formula	space group	case	theory	defect formation enthalpy ΔH$_{f}$ [eV]
Pd$_{4}$Au$_{2}$Ag	P1, triclinic	neutral vacancy on the silver sublattice (next to 2 Ag, 2 Au and 8 Pd), relative to the pure elements, supercell of 28 atoms	PET-OMAD-S (machine-learned potential)	1.52
ordered Ta₀.₅Nb₀.₅CuAl	Amm2	neutral Cu on the Al site (Cu_Al) (next to 2 Al, 4 Cu, 3 Nb and 3 Ta), 36-atom simulation cell, with respect to the elemental phases	r2SCAN+D3(BJ)+SOC	1.29